Computed values

Formula; Space group; Case; Functional; Remark; Result
bare GaAs (110) substrate; -; "surface Ga atom (bonded to 2 As, and to 2 O of the adsorbate; 0.6 Å below the adsorbate-free surface's top heavy atom) beside reacted O3 (split into O2 (on As and Ga) and O (on Ga)), adsorbed at an areal density of 0.74/nm²"; PBEsol ΔSCF on r2SCAN+rVV10 geometries; "its lab check passed, but had no case like this; its calibration, in a metal, may not carry over; other products may be lower"; BE(Ga 2p3/2) relative to E_vac of the surface prior to adsorption (single-line experimental calibration) 1122.15 eV
adsorbed Al(CH3CH(CH2)CH3)Br2 on γ-TiAl(110) with Al termination; -; -; optB88-vdW//rev-vdW-DF2; the same calculation in rev-vdW-DF2 missed its lab check on binding energies; "harmonic Gibbs free energy of adsorption at 10 Pa and 200 °C -0.59 eV; harmonic Gibbs free energy of adsorption at 10 Pa and 300 °C -0.31 eV; harmonic Gibbs free energy of adsorption at 10 Pa and 400 °C -0.03 eV"
amorphous oxide with a metal composition of In:Ga:Zn = 3:2:1; -; "O atom (bonded to 3 In; 2.83 Å from the defect) at an O vacancy holding one H (charge +1; as H on metal; the missing O was bonded to 3 In and 1 Ga; nearest metals In at 1.9 Å, In at 2.2 Å, In at 2.6 Å, Ga at 2.7 Å and In at 3.8 Å)"; r2SCAN; "not checked against measurements; a learned potential made the glass; without the cell's charged background, about 0.2 eV higher per unit of positive charge; with the core hole its sign may differ"; "O 1s binding energy shift in the initial-state approximation, relative to the O mean in the pristine film -0.18 eV; initial-state O 1s core-level shift (CLS) from the same atom's binding energy in the pristine structure 0.14 eV"
gas-phase reaction TaHF4 → TaF3 + HF; -; -; PBE0-D3(BJ); not checked against measurements; "reaction enthalpy ΔH_r at T = 298 K 285.0 kJ/mol; reaction entropy at 298 K and 1 bar 139 J/(mol K)"
wurtzite GaN with P on 4.17% of the anion sites; -; stress-free, Ga48P2N46 cell; r2SCAN+rVV10; this method missed its lab check; "ordinary component of the high-frequency dielectric tensor, E ⊥ c 5.62; out-of-plane optical dielectric constant (parallel to c) 5.85"
MoSi2; No. 139; Ir_Si; r2SCAN; not checked against measurements; "formation energy above that of the most favorable Ir site, at the Mo-rich extreme where the formation energy of a native defect falls to zero 0.00 eV; formation energy above that of the most favorable Ir site, at the Si-rich extreme where the formation energy of a native defect falls to zero 7.18 eV; ΔE_f relative to the most stable Ir site (midpoint chemical potentials) 2.75 eV"
Cu; No. 225; relaxed [100] tensile loading at a fixed hydrostatic pressure of 4 GPa, with the pressurized crystal as the stress and strain reference; RPBE; past the first instability in r2SCAN; "true axial stress σ_t under 25% tensile strain 22.4 GPa; true axial stress σ_t under 27.5% tensile strain 23.6 GPa; true axial stress σ_t under 30% tensile strain 24.5 GPa; true axial stress σ_t under 32.5% tensile strain 25.2 GPa; true axial stress σ_t under 35% tensile strain 25.6 GPa; true axial stress σ_t under 37.5% tensile strain 25.8 GPa"
Σ3 (110)/(114)[1-10] asymmetric tilt grain boundary in fluorite NiSi2; -; -; r2SCAN + Landauer transport; this method missed its lab check on pure metals' clean boundaries; "RA product 3.36 fΩ m²; mean electron reflectance with the (110) grain as the incident side 64.4 %; mean electron reflectance with the (114) grain as the incident side 64.1 %; area-normalised Landauer conductance, G/A 0.1914 ×10¹⁵ S/m²"